Computed values

Mg–Rb pair (neutral atoms, isolated), lowest of the calculated electronic states by scalar-relativistic r²SCAN => E(next) − E(lowest) for the electron configurations found at R = 3.5 Å 0.57 eV